{"compound": "SnGeH", "system": "sheet, with F for the outermost H", "method": "PBE+SOC", "remark": "doubtful: the gap is so narrow that the bands may be crossed or inverted", "computed minimum vertical band gap [eV]": 0.086}